Computed values

| Formula | Space group | Functional | Remark | Result |
|---|---|---|---|---|
| LaAgAs2 | Pbcm | r²SCAN | - | G-modulus 41.5 GPa; Young's modulus 105 GPa; negative ratio of transverse to axial strain 0.26; density 7.15 g/cc; hydrostatic bulk modulus 72.3 GPa; universal anisotropy index A^U 0.11 |
| orthorhombic BaRh2Al3 | Cmcm, No. 63 | r²SCAN | metallic, and in good metals electrons carry most of the heat | bulk-to-shear modulus ratio 2.13; longitudinal elastic wave velocity (v_l) 5.20 km s⁻¹; sound velocity v_T (shear mode) 2.79 km s⁻¹; mean sound velocity v_m 3.12 km s⁻¹; Debye temperature 344 K; minimum lattice contribution to the thermal conductivity 0.82 W m⁻¹ K⁻¹ |
| monoclinic C2H5ClCuO4 | P21/c, No. 14 | r2SCAN+rVV10 | - | average Bader volume per Cu atom 10.5 Å3; average Bader volume per H atom 3.3 Å3; average Bader volume per C atom 6.1 Å3; average Bader volume per O atom 15.2 Å3; average Bader volume per Cl atom 28.9 Å3 |
| monoclinic SrY3Fe4O12 | Pm, No. 6 | r2SCAN+U | - | C11 294 GPa; C12 123 GPa; C13 138 GPa; C22 305 GPa; C23 122 GPa; C33 275 GPa |